First-principles data

When MoVZr (P3m1, No. 156) is calculated with HSE06, the mean atomic volume is 16.9 A^3/atom.
When Cu2CdSnS2Te2 (Fmm2) (at 0.5 GPa) is calculated with r2SCAN+SOC, the mean atomic volume is 25.3 A^3/atom.
When SiGeO$_4$ (P1, No. 1) is calculated with PBEsol, the mean atomic volume is 13.2 A^3/atom.
We ran TM on InRuZr$_2$ (P4/mmm, No. 123) (external pressure of 8 GPa) and found that its mean atomic volume is 18.6 A^3/atom.